Calculated properties

| Crystal | Symmetry | Theory | Remark | Magnetization M [μ_B/atom] |
|---|---|---|---|---|
| BaCoInO4 | P21/m | r2SCAN+U | - | 0.0 |
| IrAsO5 | P21212 | r2SCAN+rVV10 | the magnetic order is undecided | 0.0 |
| Fe7Al | C2/m | r²SCAN | - | 2.2 |
| InGaSb2 | C2/m | r2SCAN+rVV10 | - | 0.0 |
| Ho3Mn9Co2B4 | P6/mmm | r²SCAN | 4f moments left out | 1.5 |
| Rb2B4O7 | P-1 | r²SCAN | - | 0.0 |
| Y2PtAs2 | P63/mmc | r²SCAN | - | 0.0 |
| ScMn7Co16Si8 | Fm-3m | r²SCAN | - | 1.1 |
| TiMo4S8 | F-43m | r²SCAN | - | 0.0 |
| RuTeS | Pmn21 | r2SCAN+rVV10 | - | 0.0 |
| SrMgFe2 | I4/mmm | r²SCAN | - | 0.0 |
| Ti2ON2 | C2/c | r²SCAN | - | 0.0 |
| Cr4OF14 | C2/m | r2SCAN+U+rVV10 | - | 0.0 |
| KLaSi | Pmmn | r²SCAN | - | 0.0 |
| Sc2VON2 | P-3m1 | r²SCAN | the magnetic order is undecided | 0.0 |
| GaNb3N6 | Amm2 | r²SCAN | - | 0.0 |